First-principles data

Compound, Symmetry, Theory, Result, measured
CsBaLa₃Sb₂Se₃, R3m, HSE06, theoretical E_g 0.8 eV, -
Ag₂BaSnSe₄, I222, r²SCAN+rVV10, formation enthalpy -0.9 eV per atom, -
PuCoAl, P6̄2m, r2SCAN, formation enthalpy -0.3 eV per atom, -
Si4As2S11, C2, r2SCAN, average volume per atom 41 Å^3/atom, -
LiBaP, P6₃/mmc, r2SCAN, theoretical E_g 1.4 eV, -
USb₂O₆, C2/m, HSE06, theoretical E_g 2.6 eV, -
Be₇Se₄S₃, P6₃, r2SCAN, r2SCAN electronic dielectric constant 5.38, -
BaTa₂O₆, Pbam, PBE, average volume per atom 14 Å^3/atom, -
NaCa₂ZrF₈, P4/mmm, r2SCAN, theoretical min. direct gap 0.53 eV, -
NiRuF₇, Imma, r²SCAN+U, formation enthalpy -2.1 eV per atom, -
CrO₃, C2/m, HSE06, theoretical min. direct gap 2.64 eV, CrO3 (Ama2): optical gap 2.0 eV
CsPbBr₃, P4/mbm, r²SCAN+rVV10, net magnetization 0.0 μB/atom, -